DFT results

r2SCAN gives KAlSiO4 in P31c a maximum phonon wavenumber of 1130 1/cm, a highest zone-center longitudinal optical phonon frequency of 1130 1/cm, an average phonon wavenumber of 457 1/cm, a Debye temperature from the mean phonon frequency of 877 K, a width of the largest phonon bandgap of 210 1/cm and a zero-point energy of 85.0 meV per atom.

r²SCAN+rVV10 gives PtTeSe4 in C2/m (remark: has imaginary modes; may be too low, without LO-TO splitting) a maximum phonon wavenumber of 224 1/cm.

r2SCAN predicts that Ca3TaO6 in C2/m (remark: has imaginary modes; may be too low, without LO-TO splitting) has a maximum phonon wavenumber of 760 1/cm.

r²SCAN+rVV10 predicts that ordered Mg0.5Hg0.5Se in P-4m2 has a maximum phonon wavenumber of 311 1/cm, a highest zone-center longitudinal optical phonon frequency of 311 1/cm, an average phonon wavenumber of 147 1/cm, a Debye temperature from the mean phonon frequency of 281 K, a width of the largest phonon bandgap of 81 1/cm and a zero-point energy of 27.3 meV per atom.

r²SCAN+U predicts that CrF3 in R-3c has a maximum phonon wavenumber of 701 1/cm, a highest zone-center longitudinal optical phonon frequency of 701 1/cm, an average phonon wavenumber of 337 1/cm, a Debye temperature from the mean phonon frequency of 647 K, a width of the largest phonon bandgap of 66 1/cm and a zero-point energy of 62.7 meV per atom.

r2SCAN predicts that Tm2Cu(SO4)2(TeO3)2 in P-1 has a maximum phonon wavenumber of 1246 1/cm, a highest zone-center longitudinal optical phonon frequency of 1246 1/cm, an average phonon wavenumber of 426 1/cm, a Debye temperature from the mean phonon frequency of 818 K, a width of the largest phonon bandgap of 215 1/cm and a zero-point energy of 79.3 meV per atom.

r²SCAN+rVV10 gives YO(NO3) in Pcca a maximum phonon wavenumber of 1665 1/cm, a highest zone-center longitudinal optical phonon frequency of 1665 1/cm, an average phonon wavenumber of 506 1/cm, a Debye temperature from the mean phonon frequency of 971 K, a width of the largest phonon bandgap of 307 1/cm and a zero-point energy of 94.2 meV per atom.

r²SCAN+rVV10 predicts that VS2 in Fmm2 (remark: has imaginary modes; may be too low, without LO-TO splitting) has a maximum phonon wavenumber of 447 1/cm.

r2SCAN gives Cs2KMn(CN)6 in P21/c a maximum phonon wavenumber of 2174 1/cm, an average phonon wavenumber of 467 1/cm, a Debye temperature from the mean phonon frequency of 896 K, a width of the largest phonon bandgap of 1588 1/cm, a zero-point energy of 86.8 meV per atom and a specific heat cv at 298 K of 0.592 kJ/(kg K).

r2SCAN gives Al3O4F in Cc a maximum phonon wavenumber of 945 1/cm, a highest zone-center longitudinal optical phonon frequency of 945 1/cm, an average phonon wavenumber of 478 1/cm, a Debye temperature from the mean phonon frequency of 916 K, a width of the largest phonon bandgap of 0 1/cm and a zero-point energy of 88.8 meV per atom.

r2SCAN predicts that YBO3 in P-1 has a maximum phonon wavenumber of 1483 1/cm, a highest zone-center longitudinal optical phonon frequency of 1483 1/cm, an average phonon wavenumber of 512 1/cm, a Debye temperature from the mean phonon frequency of 982 K, a width of the largest phonon bandgap of 208 1/cm and a zero-point energy of 95.2 meV per atom.

r2SCAN gives BiIn2SbO8 in Cmmm a maximum phonon wavenumber of 758 1/cm, a highest zone-center longitudinal optical phonon frequency of 738 1/cm, an average phonon wavenumber of 353 1/cm, a Debye temperature from the mean phonon frequency of 676 K, a width of the largest phonon bandgap of 37 1/cm and a zero-point energy of 65.6 meV per atom.

r2SCAN predicts that delafossite LuAgO2 has a maximum phonon wavenumber of 661 1/cm, a highest zone-center longitudinal optical phonon frequency of 639 1/cm, an average phonon wavenumber of 273 1/cm, a Debye temperature from the mean phonon frequency of 523 K, a width of the largest phonon bandgap of 67 1/cm and a zero-point energy of 50.7 meV per atom.

r2SCAN gives HfSn in P213 a maximum phonon wavenumber of 191 1/cm.

r²SCAN+rVV10 predicts that Na3Bi in Fm-3m (remark: may be too low, without LO-TO splitting) has a maximum phonon wavenumber of 201 1/cm.

r2SCAN gives Cr2ZrS4 in C2/m a maximum phonon wavenumber of 352 1/cm, an average phonon wavenumber of 222 1/cm, a Debye temperature from the mean phonon frequency of 426 K, a width of the largest phonon bandgap of 0 1/cm, a zero-point energy of 41.3 meV per atom and a specific heat cv at 298 K of 0.487 kJ/(kg K).

r2SCAN predicts that YAuIn in P-62m has a maximum phonon wavenumber of 182 1/cm, an average phonon wavenumber of 109 1/cm, a Debye temperature from the mean phonon frequency of 208 K, a width of the largest phonon bandgap of 0 1/cm, a zero-point energy of 20.2 meV per atom and a specific heat cv at 298 K of 0.182 kJ/(kg K).

r2SCAN gives Cs2AsOF5 in I4mm a maximum phonon wavenumber of 887 1/cm, a highest zone-center longitudinal optical phonon frequency of 887 1/cm, an average phonon wavenumber of 271 1/cm, a Debye temperature from the mean phonon frequency of 521 K, a width of the largest phonon bandgap of 276 1/cm and a zero-point energy of 50.5 meV per atom.

r²SCAN+U predicts that BaCoO2 in P3121 has a maximum phonon wavenumber of 635 1/cm, an average phonon wavenumber of 244 1/cm, a Debye temperature from the mean phonon frequency of 468 K, a width of the largest phonon bandgap of 133 1/cm, a zero-point energy of 45.4 meV per atom and a specific heat cv at 298 K of 0.379 kJ/(kg K).

r²SCAN+rVV10 predicts that ZnPt3O8 in R-3m (remark: may be too low, without LO-TO splitting) has a maximum phonon wavenumber of 620 1/cm.

r2SCAN gives Ba2InGaO5 in Imma a maximum phonon wavenumber of 797 1/cm, a highest zone-center longitudinal optical phonon frequency of 797 1/cm, an average phonon wavenumber of 272 1/cm, a Debye temperature from the mean phonon frequency of 522 K, a width of the largest phonon bandgap of 14 1/cm and a zero-point energy of 50.6 meV per atom.

r2SCAN predicts that SrMg2Pd in Cmcm has a maximum phonon wavenumber of 255 1/cm, an average phonon wavenumber of 142 1/cm, a Debye temperature from the mean phonon frequency of 272 K, a width of the largest phonon bandgap of 29 1/cm, a zero-point energy of 26.4 meV per atom and a specific heat cv at 298 K of 0.393 kJ/(kg K).

r²SCAN+U gives double perovskite Ca2NiWO6 a maximum phonon wavenumber of 829 1/cm, an average phonon wavenumber of 348 1/cm, a Debye temperature from the mean phonon frequency of 667 K, a width of the largest phonon bandgap of 90 1/cm, a zero-point energy of 64.7 meV per atom and a specific heat cv at 298 K of 0.463 kJ/(kg K).

r2SCAN predicts that Mg4Sb2O9 in P-3c1 has a maximum phonon wavenumber of 752 1/cm, a highest zone-center longitudinal optical phonon frequency of 752 1/cm, an average phonon wavenumber of 403 1/cm, a Debye temperature from the mean phonon frequency of 773 K, a width of the largest phonon bandgap of 13 1/cm and a zero-point energy of 75.0 meV per atom.

r2SCAN predicts that Sr2SnS3F2 in Pnma has a maximum phonon wavenumber of 427 1/cm, an average phonon wavenumber of 194 1/cm, a Debye temperature from the mean phonon frequency of 372 K, a width of the largest phonon bandgap of 19 1/cm, a zero-point energy of 36.0 meV per atom and a specific heat cv at 298 K of 0.428 kJ/(kg K).

r²SCAN+U predicts that Sr2Mn3O8 in C2/m has a maximum phonon wavenumber of 697 1/cm, a highest zone-center longitudinal optical phonon frequency of 694 1/cm, an average phonon wavenumber of 378 1/cm, a Debye temperature from the mean phonon frequency of 726 K, a width of the largest phonon bandgap of 0 1/cm and a zero-point energy of 70.3 meV per atom.

r²SCAN+rVV10 gives BaCaMgSbAs in Cmc21 a maximum phonon wavenumber of 311 1/cm, a highest zone-center longitudinal optical phonon frequency of 296 1/cm, an average phonon wavenumber of 141 1/cm, a Debye temperature from the mean phonon frequency of 270 K, a width of the largest phonon bandgap of 9 1/cm and a zero-point energy of 26.2 meV per atom.

r2SCAN gives Ba(OH)Cl in Pnma a maximum phonon wavenumber of 3708 1/cm, a highest zone-center longitudinal optical phonon frequency of 3708 1/cm, an average phonon wavenumber of 539 1/cm, a Debye temperature from the mean phonon frequency of 1034 K, a width of the largest phonon bandgap of 2971 1/cm and a zero-point energy of 100.2 meV per atom.

r2SCAN gives Ni7PdSi8 in P-1 a maximum phonon wavenumber of 420 1/cm, an average phonon wavenumber of 254 1/cm, a Debye temperature from the mean phonon frequency of 487 K, a width of the largest phonon bandgap of 0 1/cm, a zero-point energy of 47.2 meV per atom and a specific heat cv at 298 K of 0.470 kJ/(kg K).

r2SCAN gives Lu5Ru2O12 in C2/m a maximum phonon wavenumber of 834 1/cm, an average phonon wavenumber of 342 1/cm, a Debye temperature from the mean phonon frequency of 656 K, a width of the largest phonon bandgap of 19 1/cm, a zero-point energy of 63.6 meV per atom and a specific heat cv at 298 K of 0.291 kJ/(kg K).

r²SCAN+U predicts that Bi2ZnCoO6 in R3 (remark: may be too low, without LO-TO splitting) has a maximum phonon wavenumber of 608 1/cm.

r²SCAN+rVV10 gives PtSe2O5 in C2/c a maximum phonon wavenumber of 829 1/cm, an average phonon wavenumber of 366 1/cm, a Debye temperature from the mean phonon frequency of 702 K, a width of the largest phonon bandgap of 82 1/cm, a zero-point energy of 68.1 meV per atom and a specific heat cv at 298 K of 0.346 kJ/(kg K).